At the SevenNet-l3i5 (machine-learned potential) level, Cu3CdO4 (Pm-3n, #223) shows a longitudinal wave velocity of the polycrystalline aggregate of 5.631 km/s, a polycrystalline transverse sound velocity of 2.516 km/s and a Debye temperature Θ_D from the average sound velocity of 380.2 K.

According to SCAN, ScMnSb2 (P-3m1, #164) has a DOS within ~0.2 eV of E_F of 0.443 states/eV per atom, an average band velocity magnitude at E_F of 5.167 10⁵ m/s, a spin polarisation of the electronic states near the Fermi level of 66.95 % and a largest on-site spin moment of 3.956 Bohr magnetons.

At the PET-OMat-S (machine-learned potential) level, PdNiIn2Bi (P3m1) shows a bulk elastic modulus of 73 GPa.

According to DFT (LDA), TiFe4In (F-43m) (remark: doubtful) has a lowest zone-center optical phonon frequency (negative if imaginary) of 166.7 cm⁻¹.

At the r2SCAN+D3(BJ) level, As4Se5 (P2_1/m, #11) shows a hole effective mass (harmonic mean over directions) of 0.888 mₑ.

At the DFT-r2SCAN level, MnNaKCl6 (P312, #149) shows a net spin moment of 0.33 μ_B/atom.

According to DFT-r2SCAN, InCs2Sb (P2_1/m, #11) (+1% uniaxial strain parallel to [010]) has a hole effective mass (harmonic mean over directions) of 1.268 mₑ, an E_strained − E_unstrained of 0.414 meV atom⁻¹ and a uniaxial stress (tension positive) of 0.261 GPa.

According to DFT-r2SCAN, anticotunnite dimagnesium silicide (at 12 GPa) has an a-axis lattice constant of 6.568 Å, a unit cell dimension b of 4.000 Å, a cell parameter along the c axis of 7.658 Å, a density of 2.532 g cm⁻³, an average nearest-neighbour interatomic distance of 2.572 Å and a shortest center-to-vertex distance in the Si coordination polyhedron of 2.513 Å. As measured, Mg2Si (cubic, Fm-3m) at ambient pressure has a density of 1.94 g/cm³ (298 K).

At the DFT-r2SCAN level, Ga5SiTe4 (I4/m, #87) shows a DOS within ~0.2 eV of E_F of 0.260 states/eV per atom.

At the DFT-PBEsol level, Hf2Ti2NbN5 (R-3m) (-1.2% biaxial strain in the (0001) plane) shows a mean atomic volume of 10.3 Å3/atom.

According to DFT-HSE06, Rh8Ge (I4/mmm, #139) (-3% (110) biaxial strain) has a calculated E_gap of 0.00 eV.

At the DD-RSH-CAM level, RbNCO (R3m) shows a calculated minimum vertical band gap of 9.092 eV.

According to DFT-HSE06, Ir3Ge (Pm-3m, #221) has a second-order elastic constant C44 of 171.4 GPa, a Poisson's ratio (Voigt–Reuss–Hill average) of 0.359, a longitudinal wave velocity of the polycrystalline aggregate of 4.821 km/s, a polycrystalline transverse sound velocity of 2.263 km/s and a Debye temperature Θ_D from the average sound velocity of 313.7 K.

At the DFT-r2SCAN level, SnGeSi4N8 (Pm, #6) (+1% uniaxial strain parallel to [100]) shows a mean atomic volume of 11.7 Å3/atom.

At the r2SCAN+rVV10 level, CuSiO3 (copper(II) metasilicate) (Pmma, #51) (-0.8% (001) biaxial strain) (remark: not the ground state) shows a largest on-site spin moment of 0.695 Bohr magnetons.

At the PET-OMat-S (machine-learned potential) level, Sn2AuSb3 (Cc, #9) (remark: without LO-TO splitting) shows a highest phonon wavenumber at q = 0 (without LO–TO splitting) of 166 cm⁻¹.